| formula | space group | case | method | remark | result |
|---|---|---|---|---|---|
| BaReF6 | R-3m | - | DFT-PBEsol | - | enthalpy of formation -2.78 eV per atom |
| Zr₃Ru₄Ga | R3̄m, no. 166 | neutral Ga on the Ru site (14-fold site), 32-atom cell | OFR2 | - | density of electronic states g(E) within roughly 0.4 eV on either side of the Fermi level 0.350 states/eV per atom |
| MnV₂ZrO₆ | R3, no. 146 | - | HISS | - | calculated energy gap between occupied and unoccupied states 3.593 eV; highest spin moment of any atom 4.386 Bohr magnetons |
| Fr2Zn2Te3 | C2/m | (010) surface, 4.5 Å film | PET-MAD-S 1.6 (machine-learned potential) | doubtful: the cells may differ in a second way, such as a distortion that only some of them made, so their differences needn't come from the stated change | surface energy γ 0.20 J/m2 |
| Ba₂SrIn₂AsP₃ | Cm, no. 8 | - | DFT-HSE06 | - | crystallographic density D_x 4.888 g/cm³; mean distance to the closest neighbouring atom 2.789 Å; lattice parameter a 16.46 Å; lattice parameter b 4.265 Å; c-axis lattice parameter 7.775 Å; ∠(a, c) of the conventional cell 109.0 ° |
| iron dinitride | Pnnm, no. 58 | Ni dopant on a Fe site, 1 in 8 | BLYP | - | density of electronic states g(E) within roughly 0.4 eV on either side of the Fermi level 0.719 states/eV per atom |
| Pd2AsTe | P21/c | (010) surface, 6.4 Å film | DFT-r2SCAN | - | surface energy γ 0.64 J/m2 |
| Cu₂CdSiS₄ | Pmn2₁, no. 31 | Se dopant on a S site (site 1 of 3), 1 in 16 | DFT-PBEsol | - | energy of substitution 0.44 eV |
| cinnabar-type mercury selenide | P3₂21, no. 154 | B dopant on a Hg site, 1 in 12 | DFT-r2SCAN | - | c-axis lattice parameter 9.832 Å; avg. dopant–NN distance (2 neighbors) 2.071 Å; relative variation of the volume per atom -4.546 % |
| BaSbAsO₆ | P312, no. 149 | - | DFT-r2SCAN | doubtful | hole effective mass m_h* harmonically averaged over directions 3.125 m₀ |
| ordered W₀.₆Mo₀.₄ | Fmmm, no. 69 | - | optB88-vdW | - | density of electronic states g(E) within roughly 0.2 eV on either side of the Fermi level 0.552 states/eV per atom |
| Ti₄InBiN₂ | P6̄m2, no. 187 | (112̄0) slab, 4.8 Å film | r2SCAN+SOC | doubtful: it includes the strain energy of another functional's geometry | surface energy γ 1.39 J/m2 |
| KInSbH | R3m, no. 160 | (112̄0) slab, 6.8 Å film | DFT-HSE06 | - | IP 4.16 eV |
| TaTi2O6 | P-31m | (11-20) surface, 7.4 Å film | DFT-HSE06 | doubtful | electron affinity (EA) 4.24 eV |
| In₂Al₂GaAs₄Sb | Imm2, no. 44 | - | DFT-HSE06 | - | energy of mixing ΔE_mix (reference states: In₂Ga₃As₄Sb and In₂Al₃As₄Sb, both in space group Imm2) -4.264 meV per atom |
| ZnIn2VO6 | P1 | neutral V-on-In antisite (site 1 of 2), 30-atom cell | PBEsol+U | - | total magnetic moment per cell 5 Bohr magnetons; highest spin moment of any atom 1.837 Bohr magnetons |
| Te3As4 | R-3m | - | r2SCAN+D3(BJ) | doubtful | density of electronic states g(E) within roughly 0.4 eV on either side of the Fermi level 0.214 states/eV per atom |
| Fe2NiGa | F-43m | (110) surface, 8.0 Å film | DFT-HSE06 | - | workfunction 4.69 eV |
| Si₄C | I4₁/amd, no. 141 | P dopant on a Si site (next to 2 C), 1 in 40 | DFT-PBEsol | - | energy of substitution 0.58 eV |
| SrYPt₂Ga₂ | C2/m, no. 12 | neutral missing Sr atom, 24-atom cell | DFT-PBEsol | - | density of electronic states g(E) within roughly 0.4 eV on either side of the Fermi level 0.611 states/eV per atom |
| BaY2Ag3 | P4/mmm | (110) surface, 7.9 Å film | r2SCAN+rVV10 | - | workfunction 2.90 eV |
| Rh5InAl4 | P4/mmm | Tl substituting for Al (site 1 of 2), 1 in 16 | DFT-HSE06 | - | energy of substitution 3.64 eV |
| Cs₂TeI₄ | I4/mmm, no. 139 | (101) slab, 12.9 Å film | TASK | - | IP 5.14 eV |
| MgScHf | P4/nmm, no. 129 | - | BEEF-vdW | - | calculated E_g 0.00 eV |